DFT results

The reaction AsH3(g) → AsH2* + H* (dissociative adsorption) at two top atoms that surface each other across a trough (bare Si and bare Si) on otherwise hydrogen-terminated Si(110) surface (1.25 nm² cell) was studied in r²SCAN+rVV10, where its zero-point energy correction to the adsorption energy before reaction equals 0.02 eV and its ZPE(product) − ZPE(separated reactants) equals 0.07 eV.
The reaction O-H* + Sn(NMe2)4 → O-Sn(NMe2)3* + HNMe2 (first ligand exchange) on amorphous SiO2 with 4.1 OH per nm² (1.45 nm² cell) was studied in r²SCAN+rVV10 (remark: one patch of a glass that a learned potential made), where its zero-point energy correction to the adsorption energy before reaction equals -0.01 eV and its ZPE contribution to the overall reaction energy, with reactants and products both at infinite separation equals 0.01 eV.